TPSS gives GaAlCaBa2P4 [Cm, no. 8] (remark: doubtful: it includes the strain energy of another functional's geometry) an alloy formation enthalpy from the C2/m parent compounds Ba2CaAl2P4 and Ba2CaGa2P4 of 0.491 meV per atom.